DFT results

[SOGGA] YSc2S3 (P-3m1), (11-20) surface, 5.6 Å film: vacuum work function = 2.75 eV
[TM] Al5GaIn2S4Se4 (Cm) (remark: doubtful: it includes the strain energy of another functional's geometry): enthalpy of formation = -0.66 eV/atom